Calculated properties

| Compound | Space group | Theory | E$_{form}$ [eV per atom] |
|---|---|---|---|
| Sr4GaAl3 | Pmm2 | DFT (r2SCAN) | -0.28 |
| VFe$_{4}$Al$_{3}$ | P4/mmm, No. 123 | DFT (r2SCAN) | -0.18 |
| Zr$_{3}$Au$_{2}$Al$_{4}$ | C2/m, No. 12 | DFT (r2SCAN) | -0.64 |
| LaNiZn$_{11}$ | C2/m, No. 12 | DFT (r2SCAN) | -0.24 |
| Bi$_{6}$Zn$_{3}$Fe$_{4}$O$_{24}$ | P$\bar{1}$, No. 2 | r2SCAN+U | -1.19 |
| Li$_{2}$MgSnBr$_{6}$ | R3, No. 146 | r2SCAN+rVV10 | -1.41 |
| Al$_{2}$UO$_{6}$ | C2/m, No. 12 | DFT (r2SCAN) | -3.25 |
| NiInSb | F$\bar{4}$3m, No. 216 | DFT (r2SCAN) | -0.19 |